First-principles data

[DFT (r2SCAN)] Ti4GeAsN2 in P-6m2: unsigned quadrupole coupling constant (QCC) of As = 67.1 MHz, As NQR frequency ν_NQR (highest line) = 33.5 MHz, nitrogen electric field gradient (Vzz) = -0.15 ×10²¹ V/m², N-site field-gradient asymmetry parameter = 0.00, unsigned quadrupole coupling constant (QCC) of N = 0.073 MHz, N NQR frequency ν_NQR (highest line) = 0.054 MHz
[r2SCAN+rVV10] Mg1 P1 Tl1 in R-3m: real part ε1 of the complex permittivity for 633 nm light = 18, dielectric loss factor ε″ at 633 nm wavelength = 5.6
[DFT (r2SCAN)] Al1 Hf5 Ru4 in P4/mmm: computed band gap Eg = 0.0 eV
[DFT (r2SCAN)] Ba3 Sn3 Zn1 in C2/m: zinc electric field gradient (Vzz) = -2.07 ×10²¹ V/m², Zn-site field-gradient asymmetry parameter = 0.55, unsigned quadrupole coupling constant (QCC) of Zn = 6.11 MHz, Zn NQR frequency ν_NQR (highest line) = 1.74 MHz
[r2SCAN+rVV10] BaYPdSe3 in P21/m: minimum Pd–Se interatomic distance = 2.47 Å, minimum Y–Se interatomic distance = 2.85 Å, minimum Ba–Se interatomic distance = 3.27 Å
[DFT (r2SCAN)] Ir1 La2 Rh3 Sn4 in P-4m2: unscreened Drude plasma frequency ħω_p = 3.89 eV, lowest principal unscreened plasma frequency = 2.53 eV, lowest-energy plasmon = 13.80 eV, total solar absorptance of an opaque surface = 44 %, light transmittance τv of a 10 nm layer = 31 %, hyperbolic window width = 0.00 eV
[r2SCAN shifted to the HSE06 gap] Gd1 Na2 O4 Y1 in I-4m2: long-wavelength index of refraction = 1.84, ε_inf = 3.40, n(589 nm) = 1.87, long-wavelength birefringence = 0.033, Δn at 589 nm = 0.035, νd = 40
[DFT (r2SCAN)] Cs2LiLa(BO3)2 in Pbcm: stiffness matrix element C11 = 84.4 GPa, stiffness matrix element C12 = 32.8 GPa, stiffness matrix element C13 = 38.9 GPa, stiffness matrix element C22 = 94.8 GPa, stiffness matrix element C23 = 34.4 GPa, stiffness matrix element C33 = 111 GPa
[r2SCAN+rVV10] La2FeC in Immm: N_5d(EF) of La in states/(eV·La atom) = 0.59, N_4f(EF) of La in states/(eV·La atom) = 0.056, N_3d(EF) of Fe in states/(eV·Fe atom) = 0.35, N_2p(EF) of C in states/(eV·C atom) = 0.15
[DFT (r2SCAN)] Au1 Ba2 Ge1 in P21/m: barium 5p occupation number per atom = 6.0, occupied Ba 5p band center relative to the Fermi level = -14.13 eV, gold 5d occupation number per atom = 9.8, occupied Au 5d band center relative to the Fermi level = -4.59 eV, germanium 4s occupation number per atom = 1.8, occupied Ge 4s band center relative to the Fermi level = -7.87 eV
[DFT (r2SCAN)] C1 Hf4 N1 P2 in P-3m1: small-sphere absorption in water over the 400–700 nm range = 16 μm²/μm³, small-sphere absorption in water over the 700–1350 nm range = 5.1 μm²/μm³
[r2SCAN+U] Hf1 Mn1 O6 Ta1 in P42nm: E(VB) − E(VB−1) in the spin channel of the valence-band maximum = 0.00 eV
[DFT (r2SCAN)] Pt3 Si1 in P4/mbm: platinum 5d occupation number per atom = 9.0, occupied Pt 5d band center relative to the Fermi level = -3.79 eV, silicon 3p occupation number per atom = 2.6, occupied Si 3p band center relative to the Fermi level = -5.77 eV
[r2SCAN+rVV10 shifted to the HSE06 gap] C12H11N3O7 in P-1: 589 nm refractive index along an indicatrix axis inclined at 23° to a = 1.69, refractive index at 589 nm nearly normal to the ac plane = 1.82, RI at 589 nm (22° from the c axis) = 2.18
[r2SCAN+U] Mn3 Nb1 O8 in Cc: bandgap pressure coefficient αP = -17.6 meV/GPa, computed volumetric deformation potential of the energy gap = 2.24 eV, computed hydrostatic deformation potential of the lowest direct gap (dE/d ln V) = 2.14 eV, volume scaling exponent of the magnetic moment = 0.39, modulus of hydrostatic compression = 127 GPa
[r2SCAN+rVV10] Mg1 Np2 Rb2 S6 in C2/m: minimum Mg–S interatomic distance = 2.65 Å, minimum Np–S interatomic distance = 2.70 Å, minimum Rb–S interatomic distance = 3.31 Å
[DFT (r2SCAN)] Sc3AuAl2 in P4/mmm: N(EF) including spin-orbit coupling = 0.55 per eV per atom
[DFT (r2SCAN)] ScMgAuSn in Pmmm: unsigned quadrupole coupling constant (QCC) of Mg = 4.12 MHz, Mg NQR frequency ν_NQR (highest line) = 1.16 MHz, tin electric field gradient (Vzz) = 22.0 ×10²¹ V/m², Sn-site field-gradient asymmetry parameter = 0.86
[DFT (r2SCAN)] Ag7 Ca3 Ga4 in C2/m: reflectivity (450 nm) = 65 %, reflectivity (550 nm) = 69 %, reflectivity (633 nm) = 71 %, reflectivity (650 nm) = 71 %
[DFT (r2SCAN)] Fe4 Ga4 La3 in I-43m: lanthanum 5d occupation number per atom = 2.2, occupied La 5d band center relative to the Fermi level = -2.07 eV, lanthanum 4f occupation number per atom = 0.2, occupied La 4f band center relative to the Fermi level = -1.29 eV, iron 3d occupation number per atom = 6.6, occupied Fe 3d band center relative to the Fermi level = -2.70 eV
[DFT (r2SCAN)] Ga1 O8 Se2 Tl1 in C2/m: mean Bader effective charge QB of Tl = 0.89 e, mean Bader effective charge QB of Ga = 2.12 e, mean Bader effective charge QB of Se = 3.00 e, mean Bader effective charge QB of O = -1.13 e
[DFT (r2SCAN)] Cu6Zn3Ga in P21/m: minimum Cu–Ga interatomic distance = 2.50 Å, smallest copper–copper separation d_min = 2.53 Å, minimum Cu–Zn interatomic distance = 2.54 Å
[DFT (r2SCAN)] Pd9 Ta2 Te1 in P4/mmm: small-sphere absorption in water over the 400–700 nm range = 9.6 μm²/μm³, small-sphere absorption in water over the 700–1350 nm range = 2.7 μm²/μm³
[r2SCAN shifted to the HSE06 gap] Li2 P2 Se6 in C2/m: long-wavelength index of refraction = 2.62, ε_inf = 6.86, n(589 nm) = 3.04, long-wavelength birefringence = 0.351, Δn at 589 nm = 0.472, direct absorption edge (α = 1 μm⁻¹) = 2.25 eV